compound; space group; case; theory; remark; result
A15 Nb3Si; No. 223; Ta_Nb, 1 out of 24; HSE06; doubtful: the cell isn't fully relaxed; density of states within about 0.4 eV of the Fermi level 0.855 states/eV per atom
IrCo2Cu2Al5; No. 12; Ga_Al (next to 3 Al, 3 Co, 3 Cu and 2 Ir), 1 out of 15; r²SCAN+SOC; -; substitution energy 0.49 eV
BeZnS2(11-20) slab; No. 8; film 7.2 angstroms in thickness; LDA; doubtful: it includes the strain energy of another functional's geometry; surface energy 0.64 J/m²
Ta7Rh6(10-11) slab; No. 166; film 13.3 angstroms in thickness; PBEsol; -; work function 4.42 eV
Nb2MoReS8; No. 44; Se_S (site 3 of 4), 1 out of 16; optB88-vdW; doubtful: the average over energy may be far from the value at the Fermi level itself, and can even change the other way; density of states within about 0.4 eV of the Fermi level 0.506 states/eV per atom
MgScRhZn(110) slab; No. 216; film 9.0 angstroms in thickness; BEEF-vdW; -; density of states within about 0.2 eV of the Fermi level 0.719 states/eV per atom
Ti8In2C3N3; No. 164; Al_In, 12.5% Al-doped; r2SCAN; -; "lattice constant a 3.068 Å; lattice constant c 23.81 Å; mean distance from the doped site to its 12 nearest neighbours 3.014 Å; change in volume per atom -0.542 %"
YNiSiN; P4/nmm; (100) surface, 3.6 Å film; r²SCAN+rVV10; -; surface energy 1.85 J/m²